DFT results

hybrid DFT (HSE06) run on ordered ZnIn0.5Ga1.5O4 (R-3m, rhombohedral) finished: calculated minimum direct energy gap = 3.852 eV